compound	symmetry	observed	functional	result
CuSr2F6	Cmce, no. 64	CuSr2F6 (P-4b2): density = 4.36 g/cm³ (X-ray density, X-ray powder diffraction)	r2SCAN+rVV10	density 4.43 g/cm³; energy above competing phases 3 meV/atom; cohesive energy 4.96 eV/atom
SrCaMgP2	Cmc21	-	r2SCAN+rVV10	density 2.89 g/cm³; energy above competing phases -21 meV/atom; cohesive energy 3.90 eV/atom
ZnBeSe2	P-4m2	-	r2SCAN+rVV10	density 4.91 g/cm³; energy above competing phases 26 meV/atom; cohesive energy 3.60 eV/atom
AuK3Te	Pnma, no. 62	-	r²SCAN	density 3.74 g/cm³; energy above competing phases 61 meV/atom; cohesive energy 2.46 eV/atom
rhombohedral bismuth(III) selenide	R-3m, no. 166	density = 7.51 g/cm³ (298 K), cohesive energy = 2.62 eV per atom (heats of formation)	r2SCAN+rVV10	density 7.48 g/cm³; energy above competing phases -72 meV/atom; cohesive energy 3.08 eV/atom
CdMg7Ag16O32	I-4, no. 82	-	HSE	density 6.44 g/cm³; energy above competing phases 255 meV/atom
HgCuAgSiSe4	I-4, no. 82	-	r2SCAN+rVV10	density 6.27 g/cm³; energy above competing phases 14 meV/atom; cohesive energy 3.26 eV/atom
double perovskite AlSr2SbO6	-	-	r²SCAN	density 5.94 g/cm³; energy above competing phases -26 meV/atom; cohesive energy 5.44 eV/atom
CuTi5Sb3	P63/mcm, no. 193	-	r²SCAN	density 7.05 g/cm³; energy above competing phases -33 meV/atom; cohesive energy 4.43 eV/atom; states at Fermi level 0.53 per eV per atom
chalcopyrite copper gallium telluride	-	density = 5.99 g/cm³ (chalcopyrite), cohesive energy = 3.239 eV per atom (heat of atomization)	r²SCAN	density 5.91 g/cm³; energy above competing phases -36 meV/atom; cohesive energy 3.16 eV/atom
Au6Rb4Se3S2	P-62c, no. 190	-	r2SCAN+rVV10	density 6.92 g/cm³; energy above competing phases -5 meV/atom; cohesive energy 3.39 eV/atom
TlCe3O	Pm-3m, no. 221	-	r2SCAN+rVV10	density 8.83 g/cm³; energy above competing phases -19 meV/atom; cohesive energy 5.11 eV/atom; states at Fermi level 1.06 per eV per atom